crystal & case & theory & remark & result \\
\hline
isolated system of one neutral carbon atom and one neutral potassium atom & lowest-energy electronic solution found, head-on encounter, energy as E_CM & scalar-relativistic Hartree-Fock & not checked against measurements & distance of closest approach (at 1 eV) 1.882 Å; distance of closest approach (at 3 eV) 1.711 Å; distance of closest approach (at 10 eV) 1.301 Å; distance of closest approach (at 30 eV) 0.996 Å; distance of closest approach (at 100 eV) 0.747 Å; distance of closest approach (at 300 eV) 0.522 Å \\
isolated system of one neutral arsenic atom and one neutral cesium atom & lowest-energy electronic solution found, head-on encounter, energy as E_CM & scalar-relativistic r²SCAN & not checked against measurements & distance of closest approach (at 1000 eV) 0.675 Å; distance of closest approach (at 3000 eV) 0.4749 Å \\
an isolated pair of neutral C and Tc atoms & lowest electronic state found, head-on collision, by centre-of-mass energy & scalar-relativistic Hartree-Fock & not checked against measurements & distance of closest approach (at 1000 eV) 0.4023 Å; distance of closest approach (at 3000 eV) 0.2585 Å \\
isolated system of one neutral carbon atom and one neutral nickel atom & lowest-energy electronic solution found, head-on encounter, energy as E_CM & scalar-relativistic CCSD(T) & not checked against measurements & distance of closest approach (at 1 eV) 1.218 Å; distance of closest approach (at 3 eV) 1.167 Å; distance of closest approach (at 10 eV) 1.051 Å; distance of closest approach (at 30 eV) 0.888 Å; distance of closest approach (at 100 eV) 0.690 Å; distance of closest approach (at 300 eV) 0.524 Å \\